formula; space group; system; theory; remark; result; experimental value
RuCu8Al3; P3m1; neutral Al vacancy (next to 5 Cu and 3 Ru), 48-atom cell, from the pure elements; r2SCAN meta-GGA; -; formation energy 2.2 eV; -
delta-lithium aluminate; -; neutral Al vacancy defect (Vac(Al)), 40-atom simulation cell; DFT (PBEsol); -; "net spin moment of the cell 3 μB; largest spin moment on one atom 0.358 μB"; -
tetragonal TaMoO4 (1 1 0); I41md; 7.3-Å-thick slab; r2SCAN meta-GGA; -; work function 5.1 eV; -
trigonal In5GaP4As2; P3m1; neutral antisite As on the In sublattice (As(In)) (site 5 of 5), 36-atom simulation cell; r2SCAN meta-GGA; -; "net spin moment of the cell 0.000 μB; largest spin moment on one atom 0.000 μB"; -
monoclinic Sc6AlN7 (0 0 1); C2/m; 13.8-Å-thick slab; HSEsol; -; calculated band gap 1.4 eV; -
orthorhombic Fe2CoNi3; Cmmm; -; PBEsol+DMFT; -; "largest lasting moment of a d shell in the paramagnet 2.364 μB; largest instantaneous moment of a d shell 2.653 μB"; -
hexagonal Ba3Al5; P63/mmc; In-on-Al substitution (In(Al)) (3-fold site), sublattice concentration 1/20; HSE03; -; density of states within about 0.4 eV of the Fermi level 0.394 states/eV per atom; -
orthorhombic Ag2SnTe3; Fdd2; -; r2SCAN meta-GGA; doubtful: it includes the strain energy of another functional's geometry; formation energy -0.2 eV per atom; -
tetragonal Zn2GeSiAs4; I-4; -; WC; -; volume 22 Å³ per atom; -
orthorhombic Ta7Mo; Cmmm; Hf-on-Ta substitution (Hf(Ta)) (next to 8 Ta), doped with 7.14% hafnium; mBEEF; -; density of states within about 0.4 eV of the Fermi level 1.218 states/eV per atom; -
tetragonal SrAg2GaSi (1 0 0); I4mm; 6.7-Å-thick slab; r2SCAN meta-GGA; -; density of states within about 0.2 eV of the Fermi level 0.526 states/eV per atom; -
Rh2O3(II)-type Fe2O3; Pbcn; -; r2SCAN meta-GGA; -; "lattice constant a 7.468 Å; lattice constant b 5.104 Å; lattice constant c 5.257 Å; density 5.293 g/cm³; mean distance to the nearest neighbour 1.979 Å; shortest distance between two atoms 1.978 Å"; Fe2O3 (α, R-3c): density 5.24 g/cm³ (mineral)